Computed values

[r2SCAN+rVV10] amorphous Al2SiO5 network, reaction Al-O + HCl → Al-Cl + H-O of one molecule with one Al-O bond, at one 1.92 Å bond picked for a low transition state, with the attacked Al bonded to 5 O, and the leaving O to 3 Al at angles of 124° and 127° to the bond, in the product (remark: a learned potential made the glass): internuclear distance r between the attacked aluminum and the leaving oxygen = 2.86 angstrom, Al···Cl separation of the attacked centre and the guest molecule's Cl = 2.23 angstrom, internuclear distance r from the transferred H to the Cl of the attacking molecule = 1.92 angstrom, separation between the departing oxygen and the hydrogen being transferred = 1.00 angstrom
[r2SCAN+rVV10] amorphous LaAlO3 network, reaction Al-O + NH3 → Al-NH2 + H-O of one molecule with one Al-O bond, at one 1.78 Å bond picked for a low transition state and for a low product, with the attacked Al bonded to 4 O, and the leaving O to 3 Al and 1 La at angles of 91°, 92° and 175° to the bond, with the molecule beside it, before it reacts (remark: a learned potential made the glass): internuclear distance r between the attacked aluminum and the leaving oxygen = 1.88 angstrom, Al···N separation of the attacked centre and the guest molecule's N = 2.02 angstrom, internuclear distance r from the transferred H to the N of the attacking molecule = 1.03 angstrom, separation between the departing oxygen and the hydrogen being transferred = 2.17 angstrom